Calculated properties

Calculations on Al on Sn's site in rutile SnO2 [P42/mnm] (charge +1, spin 1, about C1 symmetry, nucleus: Sn with 6 O at 2.02 to 2.24 Å, 2.24 Å from the atom with the most spin) with hybrid DFT (HSE06) (remark: the isotropic part lacks core polarization) yield an a_iso(¹¹⁹Sn) of 49.6 MHz and an anisotropic ¹¹⁹Sn hyperfine coupling constant b (A∥ = a + 2b) of 2.80 MHz. Calculations on Os on Si's site in β-Si3N4 [P63/m] (net spin 0 μB at charge -2 and 1 μB at charge -3) with DFT (r2SCAN) (remark: one charge is never the lowest (negative U); the spin is unsure; such energies were too low in their lab check) yield a photon energy of vertical emission on electron capture at charge -2, if radiative of 0.66 eV, a vertical optical transition energy for electron ionization at q = -3 of 2.68 eV, an Eem^vert (h⁺ capture, initial q = -3) of 2.31 eV and a vertical valence-band-to-defect transition energy, initial charge -2 of 4.33 eV. Calculations on antimony on a lattice site next to the vacancy in diamond cubic silicon (charge -2, spin 1/2, about D3d symmetry, nucleus: Si with 4 Si at 2.35 to 2.36 Å, 3.92 Å from the atom with the most spin, mean of 12 alike) with r2SCAN on HSE06 geometries (remark: probably depends on the cell's size; sensitive to the k-mesh) yield an integrated spin magnetization in the atom's Voronoi volume of 0.005 electrons. With DFT (r2SCAN), we obtain for an In atom (neighbours O at 2.09, 2.14, 2.17, 2.19, 2.22 and 2.50 Å; nearest metal Zn at 2.96 Å; 4.31 Å from the defect) at an O vacancy holding one H (charge 0; as H on metal; the missing O was bonded to 3 In and 1 Ga; nearest metals Ga at 1.9 Å, In at 2.3 Å, In at 2.5 Å, In at 2.8 Å and In at 2.9 Å) in reduced-density amorphous InGaZnO₄ (ρ = 5.53 g cm⁻³) (remark: not checked against measurements; a learned potential made the glass; this method's Ga and In couplings were 30 to 70% too small in two measured radicals; the isotropic part lacks core polarization; this form is never the stable one in HSE06) a Fermi contact term for ¹¹⁵In of 35.2 MHz, an A_min(¹¹⁵In) (hyperfine principal value of smallest magnitude) of 33.0 MHz, a ¹¹⁵In HFCC (intermediate-magnitude principal component) of 33.3 MHz and a largest-magnitude principal value of the ¹¹⁵In hyperfine tensor of 39.3 MHz.